{"compound": "Al2O3", "space_group": "Pm, #6", "system": "nitrogen dopant on an oxygen site (site 8 of 9), sublattice concentration 1/18", "method": "MS-PBEl", "remark": "doubtful: it includes the strain energy of another functional's geometry", "substitutional energy [eV]": 5.1}
{"compound": "AgNCO", "space_group": "R-3, #148", "system": "indium dopant on a silver site, sublattice concentration 1/6", "method": "DFT-LDA", "remark": "doubtful: it includes the strain energy of another functional's geometry", "substitutional energy [eV]": 0.1}
{"compound": "V2Al3", "space_group": "P4/m, #83", "system": "cadmium dopant on an aluminum site (next to 6 Al and 6 V), sublattice concentration 1/18", "method": "r2SCAN meta-GGA", "substitutional energy [eV]": 1.2}
{"compound": "Ba2IrO4", "space_group": "I4/mmm, #139", "system": "tellurium dopant on an iridium site, sublattice concentration 1/5", "method": "PET-OMat-S (machine-learned potential)", "substitutional energy [eV]": -1.3}
{"compound": "Hf2Ni12P7", "space_group": "P-6, #174", "system": "titanium dopant on a hafnium site (15-fold site), sublattice concentration 1/4", "method": "r2SCAN meta-GGA", "substitutional energy [eV]": 0.4}
{"compound": "MgCr5Se8", "space_group": "I-4m2, #119", "system": "vanadium dopant on a chromium site (4-fold site), sublattice concentration 1/10", "method": "SOGGA", "substitutional energy [eV]": -0.3}
{"compound": "scheelite-type ZrSiO4", "system": "lanthanum dopant on a zirconium site, sublattice concentration 1/4", "method": "DFT (PBEsol)", "substitutional energy [eV]": 3.0}
{"compound": "Cu3NbSeTe3", "space_group": "R3m, #160", "system": "chlorine dopant on a selenium site, sublattice concentration 1/4", "method": "r2SCAN meta-GGA", "substitutional energy [eV]": 1.0}
{"compound": "trirutile ZnTa2O6", "system": "zirconium dopant on a tantalum site, sublattice concentration 1/8", "method": "r2SCAN+SOC", "remark": "doubtful: it includes the strain energy of another functional's geometry", "substitutional energy [eV]": 1.2}
{"compound": "InTeS", "space_group": "Cmcm, #63", "system": "antimony dopant on a tellurium site, sublattice concentration 1/12", "method": "HSE06 hybrid DFT", "substitutional energy [eV]": 0.3}
{"compound": "Ag3CuF8", "space_group": "R-3m", "system": "Zn substituting for Cu, 1 in 4", "method": "r2SCAN+rVV10", "substitutional energy [eV]": -1.8}
{"compound": "La2Ni2Ga", "space_group": "P4/mbm, #127", "system": "gold dopant on a nickel site, sublattice concentration 1/12", "method": "vdW-DF-C09", "remark": "doubtful: it includes the strain energy of another functional's geometry", "substitutional energy [eV]": -0.5}
{"compound": "BaCaS2", "space_group": "P6_3/mmc, #194", "system": "yttrium dopant on a calcium site, sublattice concentration 1/8", "method": "optB88-vdW", "remark": "doubtful: it includes the strain energy of another functional's geometry", "substitutional energy [eV]": 0.4}
{"compound": "Pd2In3", "space_group": "P-3m1, #164", "system": "iron dopant on a palladium site, sublattice concentration 1/12", "method": "HSE06 hybrid DFT", "substitutional energy [eV]": 2.0}
{"compound": "YZr4Ru5", "space_group": "P4/mmm, #123", "system": "hafnium dopant on an yttrium site, sublattice concentration 1/4", "method": "MS0", "remark": "doubtful: it includes the strain energy of another functional's geometry", "substitutional energy [eV]": -0.7}
{"compound": "BeHgZn2Te4", "space_group": "I-4", "system": "Ga substituting for Zn (site 2 of 2), 1 in 10", "method": "r2SCAN meta-GGA", "substitutional energy [eV]": 1.3}
{"compound": "4H(a)-TaSe2", "system": "platinum dopant on a tantalum site (site 1 of 3), sublattice concentration 1/16", "method": "r2SCAN+D3(BJ)", "remark": "doubtful: the cells may differ in a second way, such as a distortion that only some of them made, so their differences needn't come from the stated change", "substitutional energy [eV]": 1.9}
{"compound": "mitrofanovite Pt3Te4", "space_group": "R-3m", "system": "Re substituting for Pt (next to 3 Pt and 3 Te), 1 in 12", "method": "AM05", "remark": "doubtful: it includes the strain energy of another functional's geometry", "substitutional energy [eV]": 2.4}
{"compound": "IrPtSn4", "space_group": "P4/mmm, #123", "system": "nickel dopant on an iridium site, sublattice concentration 1/4", "method": "r2SCAN meta-GGA", "substitutional energy [eV]": 0.8}
{"compound": "kawazulite (Bi2Te2Se)", "system": "oxygen dopant on a selenium site, sublattice concentration 1/7", "method": "r2SCAN+D3(BJ)", "substitutional energy [eV]": -0.2}
{"compound": "alpha′-Ag3In", "system": "niobium dopant on a silver site, sublattice concentration 1/24", "method": "DFT-LDA", "remark": "doubtful: it includes the strain energy of another functional's geometry", "substitutional energy [eV]": 0.9}
{"compound": "ZrNiCuSi2", "space_group": "I-4m2", "system": "Nb substituting for Zr, 1 in 5", "method": "OFR2", "remark": "doubtful: it includes the strain energy of another functional's geometry", "substitutional energy [eV]": 1.4}
{"compound": "SnGe2Si9", "space_group": "Cm, #8", "system": "bismuth dopant on a tin site, sublattice concentration 1/4", "method": "r2SCAN+rVV10", "remark": "doubtful", "substitutional energy [eV]": 1.2}
{"compound": "Ba3SeO6", "space_group": "R-3", "system": "Sr substituting for Ba (6-fold site), 1 in 9", "method": "LAK", "remark": "doubtful: it includes the strain energy of another functional's geometry", "substitutional energy [eV]": -0.8}